First-principles data

## Al4GaN5 in R3m
PBEsol results
B_0: 199 GPa